Simulation summary

PbRbIO₆ (No. 182), at 300 K by r2SCAN meta-GGA → frequency below which heat is carried (50%) 42 cm-1, frequency below which heat is carried (90%) 128 cm-1
V₄CaO₁₀ (No. 25) by r2SCAN+U and HSE06 (remark: signs depend on the cell's orientation) → piezoelectric stress coefficient (e15) 0.05 C/m², piezoelectric stress coefficient (e24) -0.16 C/m², piezoelectric stress coefficient (e31) 0.10 C/m², piezoelectric stress coefficient (e32) -0.05 C/m², piezoelectric stress coefficient (e33) 0.12 C/m²
Al₄ThC₄ (No. 87), electrons in the conduction band by r2SCAN + spin-orbit coupling (remark: The undoped crystal's own electrons and holes change the coefficient by 10 μV/K or more up to 10¹⁹ per cm³ at 300 K, up to 10²⁰ at 600 K and up to 10²⁰ at 900 K, and the second set's often at heavier doping and lower temperature too. Those values hang on the gap, and on giving electrons and holes the same relaxation time. r2SCAN usually makes a gap too narrow. HSE06 gives these bands a gap of 0.35 eV) → Seebeck coefficient at 900 K (doping 1e+18 per cm³) -58 μV/K, Seebeck coefficient at 900 K (doping 1e+19 per cm³) -67 μV/K, Seebeck coefficient at 900 K (doping 1e+20 per cm³) -132 μV/K, Seebeck coefficient at 900 K (doping 1e+21 per cm³) -78 μV/K
Ga₂MnTeSe₃ (No. 1), at 600 K by r2SCAN+rVV10 → lattice thermal conductivity within one 100 nm grain (a) 1.5 W/(m K), lattice thermal conductivity within one 100 nm grain (b) 1.5 W/(m K), lattice thermal conductivity within one 100 nm grain (c) 2.0 W/(m K)